DFT results

r²SCAN run on PdNb(110) surface (P4/mmm), 9.8 Å film finished: surface energy = 2.28 J/m²
DFT-LDA run on Pb4Sn2Se5Te (P3m1) finished: calculated gap between filled and empty levels = 0.200 eV, calculated widest gap near the Fermi level = 0.205 eV